Calculations on GaGeTa2V2 (space group C2/m) with BEEF-vdW (remark: doubtful: it includes the strain energy of another functional's geometry) yield a mixing energy relative to TaVGa and TaVGe in the Imma structure of -17 meV/atom.